[r2SCAN with HSE06 band edges] orthorhombic ZrO₂ (No. 29), Pd-for-Zr substitution (Pd_{Zr}) (remark: a lower state may be missing; the carriers may be the host's own; a charge may not be stable): upper limit of the stable charge-state range = 2 e